crystal	case	method	remark	distance from Ni to P (the nearest P) [Å]	stretching force constant between Ni and P (the nearest P) [eV/Å²]	distance from Ni to P (the 2nd nearest P) [Å]	stretching force constant between Ni and P (the 2nd nearest P) [eV/Å²]	distance from Ni to P (the 3rd nearest P) [Å]	stretching force constant between Ni and P (the 3rd nearest P) [eV/Å²]
ZB indium(III) phosphide	Ni_i defect, q = +1, 1 unpaired spin	hybrid DFT (HSE06)	its small supercell probably lowers the symmetry; from a small supercell, whose images affect the defect strongly	2.25	4.9	2.45	2.1	2.47	1.6